DFT results

At the DFT (LDA) level, SnSc2Se2S2 (space group Cm, No. 8) shows an energy of mixing from Sc2SnSe4 and Sc2SnS4 in the C2/m structure of -0.198 meV/atom.